Calculated properties

| compound | space group | system | theory | density of electronic states g(E) within roughly 0.2 eV on either side of the Fermi level [states/eV per atom] | strain energy [meV/atom] | stress along the uniaxial loading direction (positive for tension) [GPa] |
|---|---|---|---|---|---|---|
| A15 IrV3 | No. 223 | uniaxial strain ∥ [001]: -1.5% | BEEF-vdW | 0.681 | 4.082 | -6.141 |